Computed values

Si40O40N18C10H14 model of amorphous SiOCN with 11 at.% hydrogen, reaction Si-C + HCl → Si-Cl + H-C of one molecule with one Si-C bond, at one 1.98 Å bond picked for a low transition state, with the attacked Si bonded to 3 O and 1 C, and the leaving C to 2 H and 2 Si at angles of 101°, 102° and 140° to the bond by PBE0-D3(BJ) on r2SCAN+rVV10 geometries (remark: barely checked against measurements; the glass is a bond-switching model; probably about 0.2 eV too low, to judge by coupled cluster on molecules; a higher saddle may lie on the way) → barrier to reaction from the molecule's energetically most favourable state beside the bond 0.51 eV
hydroxylated α-Al2O3 (0001) with a bridging OH density of 15.3 nm⁻², reaction O-H* + Cu(hfac)(vtms) → O-Cu(vtms)* + Hhfac (first ligand exchange; vtms = vinyltrimethylsilane), 1.37 nm² cell by HSE06-D3(BJ)//r2SCAN+rVV10 (remark: r2SCAN+rVV10 missed its lab check on barriers; a higher saddle may lie on the way; no saddle was found) → activation energy Ea measured from the adsorbed state 2.14 eV, overall ΔE‡ including the desorption step (greatest rise from any state to any that follows it) 2.14 eV
CuCl(110), ligand transfer Cl* + Hhfac → hfac* + HCl, which hands hfac to a top Cu atom (originally bonded to 3 Cl), 1.60 nm² cell by rev-vdW-DF2//r2SCAN+rVV10 (remark: r2SCAN+rVV10 missed its lab check on barriers; a lower path may exist; no saddle was found; the product has a lower form; the whole slab distorted, so it may not be the real surface) → Ea from the adsorbed state 1.60 eV, Ea,overall (largest rise from any state to a later one, incl. desorption) 1.60 eV
amorphous SiO2 with 1.4 free OH per nm², etch step (*O)SiF3 + H2O(g) → *OH + SiF3(OH)(g) (H2O breaking the last Si-O back bond; once the site has reacted with 2 HF), at the Si that starts bonded to F at 1.56, F at 1.57, F at 1.58 and O at 1.59 Å, whose 1.59 Å bond breaks, 1.45 nm² cell by rev-vdW-DF2//r2SCAN+rVV10 (remark: r2SCAN+rVV10 missed its lab check on barriers; a higher saddle may lie on the way; one patch of a glass that a learned potential made; one site of one small amorphous model; the surface is metastable, as it has a lower form) → Ea (from the adsorbed state) 0.93 eV, transition-state energy relative to the separated reactants 0.39 eV, activation energy of the reverse reaction starting from the adsorbed products 0.90 eV
adsorbate-free hexagonal La2O3(0001), etch step *OH + *OH → *O + H2O(g) (H2O forming from OH and a neighbouring OH; once the site has reacted with 2 HF), 1.20 nm² cell by r2SCAN+rVV10 (remark: not checked against measurements; a higher saddle may lie on the way; other bonds change too; the initial surface may have a lower form; the saddle covers only a later part of the step) → ΔE‡ 0.78 eV, effective activation energy Ea,eff (largest rise from any state to any subsequent state, desorption included) 1.32 eV
otherwise clean AlAs(110) surface, reaction Ga(CH3)2* → GaCH3* + CH3* (decomposition of an adsorbed fragment; the group's CH3 moves to a surface Al atom that is three or more bonds from its site, and its Ga atom bonds to a surface As atom that is two bonds from its site) at two bonded surface atoms (Al-CH3 and As-Ga(CH3)2), 1.36 nm² cell by r2SCAN+rVV10 (remark: this method missed its lab check on barriers) → barrier height 0.75 eV, activation energy for the back reaction 0.27 eV
Si(100)-(2×1), with one H on each dimer atom, etch step (*Si)2(*SiH)Si• + IF5(g) → (*Si)2(*SiH)SiF + IF4(g) (the dangling bond taking F from IF5), 1.18 nm² cell by rev-vdW-DF2//r2SCAN+rVV10 (remark: r2SCAN+rVV10 missed its lab check on barriers; semilocal DFT tends to lower or remove radicals' barriers) → Ea (from the adsorbed state) -0.03 eV, transition-state energy relative to the separated reactants -0.37 eV
Ge(100)-(2×1), with one H on each dimer atom, etch step (*Ge)2Ge(OH)2 + H2O(g) + NH3(g) → (*Ge)Ge(OH)3 + *GeH + NH3(g) (H2O breaking the Ge-Ge back bond, with NH3 as the proton's relay; once the site has reacted with 1 H2O), 1.28 nm² cell by HSE06-D3(BJ)//r2SCAN+rVV10 (remark: r2SCAN+rVV10 missed its lab check on barriers; a barrierless path may exist; a higher saddle may lie on the way; the saddle covers only a later part of the step) → Ea (from the adsorbed state) 1.80 eV, transition-state energy relative to the separated reactants 0.79 eV
hydrogen-covered AlN(0001), reaction H2O(g) + H* → OH* + H2(g) (exchange with a surface group; the molecule's H atom bonds to the surface group's H atom, and the rest of the molecule stays on the surface) at a surface Al atom, H on three top atoms in four, 1.00 nm² cell by rev-vdW-DF2//r2SCAN+rVV10 (remark: not checked against measurements; a higher saddle may lie on the way; the saddle covers only a later part of the step; the saddle may be that of another motion) → Ea from the adsorbed state 0.42 eV, transition-state energy relative to the separated reactants -1.56 eV
monoclinic HfO2(-111) ALD starting surface with 2.3 terminal hydroxyls and 2.3 bridging hydroxyls (OH) per nm², reaction O-SiH2(NEt2)* + H2O → O-SiH2(OH)* + HNEt2 (co-reactant's ligand exchange; following O-H* + SiH2(NEt2)2 → O-SiH2(NEt2)* + HNEt2; the grafted Si is bonded to one O of the surface), 1.31 nm² cell by HSE06-D3(BJ)//r2SCAN+rVV10 (remark: r2SCAN+rVV10 missed its lab check on barriers; a higher saddle may lie on the way; the barrier may be largely the molecule's release from another site) → Ea from the adsorbed state 0.99 eV, transition-state energy relative to the separated reactants -0.38 eV, reverse barrier from an intermediate 0.42 eV, Ea,overall incl. desorption (largest energy increase from any state to a later one) 1.03 eV
bare W(110) facet, reaction SiH3(NiPr2) → SiH3* + NiPr2* (dissociative adsorption), 1.13 nm² cell by rev-vdW-DF2//r2SCAN+rVV10 (remark: r2SCAN+rVV10 missed its lab check on barriers) → Ea from the adsorbed state 0.52 eV, transition-state energy relative to the separated reactants -2.61 eV, activation energy for the back reaction 0.23 eV
a-Si2N2O slab carrying 1.7 NH2, 3.4 OH and 3.4 NH per nm² of surface, etch step (*NH)(*O)Si(OH)2 + H2O(g) → (*NH)Si(OH)3 + *OH (H2O breaking the Si-O back bond, with a neighbouring group of the surface as the proton's relay; once the site has reacted with 1 H2O), at the Si that starts bonded to O at 1.62, O at 1.63, O at 1.66 and N at 1.71 Å, whose 1.66 Å bond breaks, 1.18 nm² cell by rev-vdW-DF2//r2SCAN+rVV10 (remark: r2SCAN+rVV10 missed its lab check on barriers; its edge-sharing tetrahedra may be unusually reactive; one patch of a glass that a learned potential made; one site of one small amorphous model; the surface is metastable, as it has a lower form) → Ea (from the adsorbed state) 1.96 eV, transition-state energy relative to the separated reactants 1.24 eV, energy barrier for the reverse reaction 0.89 eV
amorphous Si3N4 substrate covered with NH2 at 4.3 per nm² and NH at 4.3 per nm², etch step (*N)2SiF2 + HF(g) + NH3(g) → (*N)SiF3 + *NH + NH3(g) (HF breaking the Si-N back bond, with NH3 as the proton's relay; once the site has reacted with 1 HF), at the Si that starts bonded to F at 1.59, F at 1.60, N at 1.71 and N at 1.73 Å, whose 1.71 Å bond breaks, 1.16 nm² cell by HSE06-D3(BJ)//r2SCAN+rVV10 (remark: r2SCAN+rVV10 missed its lab check on barriers; a lower path may exist; its edge-sharing tetrahedra may be unusually reactive; one patch of a glass that a learned potential made; one site of one small amorphous model; the surface is metastable, as it has a lower form) → Ea (from the adsorbed state) 1.08 eV, transition-state energy relative to the separated reactants -0.16 eV, activation energy of the reverse reaction starting from the adsorbed products 0.94 eV
uncovered (10-10) face of ZnO in the wurtzite structure, reaction ZnEt* → Zn* + Et* (further dissociation; following ZnEt2 → ZnEt* + Et*; the grafted Zn is bonded to one O of the surface), 1.34 nm² cell by r2SCAN+rVV10 (remark: not checked against measurements; a lower path may exist) → barrier height 2.23 eV, activation energy for the back reaction 0.10 eV
GaAs(110) passivated by one OH on each outermost Ga and one H on each outermost As, etch step *Ga + *OH + HF(g) + NH3(g) → *Ga-F + H2O(g) + NH3(g) (HF turning OH into H2O, with NH3 as the proton's relay), 1.35 nm² cell by ωB97M-V//r2SCAN+rVV10 (remark: not checked against measurements; a lower path may exist; the surface is metastable, as it has a lower form) → Ea from the adsorbed state 0.21 eV, transition-state energy relative to the separated reactants -0.97 eV, activation energy of the reverse reaction, measured from the adsorbed products 0.55 eV, Ea,overall (largest rise from any state to a later one, incl. desorption) 1.14 eV
otherwise clean InN(10-10), reaction NH3(g) + C2H5* → NH2* + C2H6(g) (exchange with a surface group; the molecule's H atom bonds to the surface group's C atom, and the rest of the molecule stays on the surface) at a surface In atom, a neighbouring N bears H, 1.61 nm² cell by HSE06-D3(BJ)//r2SCAN+rVV10 (remark: not checked against measurements; the barrier may be largely the molecule's release from another site) → Ea from the adsorbed state 1.63 eV, transition-state energy relative to the separated reactants 0.14 eV, reverse reaction barrier relative to the adsorbed product state 0.41 eV
hydrogen-passivated Si0.5Ge0.5(100)-2×1 surface with a single H bonded to every dimer atom, etch step (*Ge)(*Si)(*SiH)Ge(OH) + H2O(g) → (*Ge)(*Si)Ge(OH)2 + *SiH2 (H2O breaking the Ge-Si dimer bond), at the Ge that starts bonded to O at 1.81, Si at 2.40, Si at 2.48 and Ge at 2.45 Å, whose 2.48 Å bond breaks, 1.22 nm² cell by HSE06-D3(BJ)//r2SCAN+rVV10 (remark: r2SCAN+rVV10 missed its lab check on barriers; one random arrangement of the alloy) → Ea (from the adsorbed state) 1.43 eV, transition-state energy relative to the separated reactants 0.97 eV, energy barrier for the reverse reaction 1.23 eV
bare m-ZrO2(-111) surface, ligand transfer O* + BBr3 → O-BBr2* + Br*, which hands Br to a top Zr atom (originally bonded to 6 O), 1.33 nm² cell by ωB97M-V//r2SCAN+rVV10 (remark: not checked against measurements; a higher saddle may lie on the way; the ligand ends on another atom; the saddle covers only a later part of the step) → Ea from the adsorbed state 0.03 eV, transition-state energy relative to the separated reactants -3.24 eV
adsorbate-free GaP(110), etch step CH3Cl(g) → CH3 (on 1 P) + Cl (on 1 Ga) (CH3Cl breaking its C-Cl bond), 1.25 nm² cell by ωB97M-V//r2SCAN+rVV10 (remark: not checked against measurements) → Ea from the adsorbed state 0.94 eV, transition-state energy relative to the separated reactants 0.33 eV, energy barrier for the back reaction 2.13 eV, overall energy barrier (largest energy rise from any state to any later state) 0.94 eV
clean GaSb(110) surface, reaction H2O(g) → OH* + H* (dissociative adsorption; OH goes to the Ga atom and H to the Sb atom) at two bonded surface atoms (bare Ga and bare Sb), 1.58 nm² cell by ωB97M-V//r2SCAN+rVV10 (remark: r2SCAN+rVV10 missed its lab check on barriers) → Ea from the adsorbed state 1.73 eV, transition-state energy relative to the separated reactants 0.91 eV, activation energy for the back reaction 0.90 eV
NiF2(110), ligand transfer F* + AlCl(CH3)2 → Cl* + AlF(CH3)2, which hands Cl to a top Ni atom (originally bonded to 5 F), 1.20 nm² cell by r2SCAN+rVV10 (remark: this method missed its lab check on barriers; no saddle was found; the ligand ends on another atom) → Ea from the adsorbed state 1.78 eV
bare Pt(111) facet, reaction Ta(NMe2)5 → Ta(NMe2)4* + NMe2* (dissociative adsorption), 1.07 nm² cell by RPBE//r2SCAN+rVV10 (remark: r2SCAN+rVV10 missed its lab check on barriers; a higher saddle may lie on the way; crowded by its periodic images; its electronic state is in doubt; the saddle covers only a later part of the step; the saddle may be that of another motion) → E_act, greatest rise from an energy minimum to a first-order saddle point -0.03 eV, transition-state energy relative to the separated reactants 2.42 eV, overall activation energy, largest rise from any state to a later one 2.45 eV
bare TiN(100), reaction ZnEt* → Zn* + Et* (further dissociation; following ZnEt2 → ZnEt* + Et*; the grafted Zn is bonded to one N of the surface), 1.16 nm² cell by RPBE//r2SCAN+rVV10 (remark: not checked against measurements) → E_act, greatest rise from an energy minimum to a first-order saddle point 0.25 eV, activation energy for the back reaction 0.26 eV
hydrogen-covered GaN(0001), reaction GeH4(g) + H* → GeH3* + H2(g) (exchange with a surface group; the molecule's H atom bonds to the surface group's H atom, and the rest of the molecule stays on the surface) at a surface Ga atom, H on three top atoms in four, 1.05 nm² cell by r2SCAN+rVV10 (remark: not checked against measurements) → Ea from the adsorbed state 0.98 eV, transition-state energy relative to the separated reactants 0.32 eV, reverse reaction barrier relative to the adsorbed product state 0.71 eV
(-111) face of β-ZrF4, ligand transfer F* + SiCl2(CH3)2 → Cl* + SiFCl(CH3)2, which hands Cl to a top Zr atom (originally bonded to 6 F), 1.80 nm² cell by rev-vdW-DF2//r2SCAN+rVV10 (remark: r2SCAN+rVV10 missed its lab check on barriers; the barrier may be largely the molecule's release from another site) → Ea from the adsorbed state 0.96 eV, transition-state energy relative to the separated reactants 0.44 eV, activation energy of the reverse reaction, measured from the adsorbed products 0.94 eV, Ea,overall (largest rise from any state to a later one, incl. desorption) 0.96 eV
ScF3(100) surface at a six-coordinate site, ligand transfer F* + SiCl2(CH3)2 → Cl* + SiFCl(CH3)2, which hands Cl to a top Sc atom (originally bonded to 6 F), 1.62 nm² cell by ωB97M-V//r2SCAN+rVV10 (remark: r2SCAN+rVV10 missed its lab check on barriers; a lower path may exist; other bonds change too; the barrier may be largely the molecule's release from another site; the saddle covers only part of the step) → Ea from the adsorbed state 0.35 eV, transition-state energy relative to the separated reactants -0.64 eV, activation energy of the reverse reaction, measured from the adsorbed products 0.79 eV
hydroxylated rutile SnO2(110) (4.7 terminal OH nm⁻², 4.7 bridging OH nm⁻²), reaction O-H* + O-SnI3* → (O)2SnI2* + HI (later ligand exchange; following O-H* + SnI4 → O-SnI3* + HI; the grafted Sn is bonded to one O and one OH of the surface), 1.29 nm² cell by r2SCAN+rVV10 (remark: this method missed its lab check on barriers; a lower path may exist; sensitive to the slab's thickness; the saddle may be that of another motion) → barrier height 1.18 eV, reverse barrier from an intermediate 0.04 eV, Ea,overall incl. desorption (largest energy increase from any state to a later one) 1.43 eV
(001) SnF4 surface, ligand transfer F* + Hhfac → hfac* + HF, which hands hfac to a top Sn atom (originally bonded to 6 F), 1.65 nm² cell by HSE06-D3(BJ)//r2SCAN+rVV10 (remark: r2SCAN+rVV10 missed its lab check on barriers; a higher saddle may lie on the way) → Ea from the adsorbed state 0.48 eV, transition-state energy relative to the separated reactants 0.18 eV, activation energy of the reverse reaction, measured from the adsorbed products 0.01 eV
bare In0.5Ga0.5As(110), etch step *Ga + *AsH2 + HBr(g) → *Ga-Br + AsH3(g) (HBr turning AsH2 into AsH3, with its Br going to Ga; once the site has reacted with 2 HBr), 1.46 nm² cell by RPBE//r2SCAN+rVV10 (remark: not checked against measurements; a lower path may exist; the alloy is an ordered stand-in) → activation energy Ea referenced to the path's starting point 0.63 eV, transition-state energy relative to the separated reactants 0.42 eV, activation energy of the reverse reaction starting from the adsorbed products 0.10 eV
bare InAs(110), etch step (*As)2(*AsH)InBr → the surface without it + InBr(g) (InBr leaving; once the site has reacted with 1 HBr), 1.57 nm² cell by r2SCAN+rVV10 (remark: not checked against measurements; the products lie above the transition state; the saddle covers only part of the step) → activation energy barrier 2.25 eV, Ea,overall (largest rise from any state to a later one, incl. desorption) 2.71 eV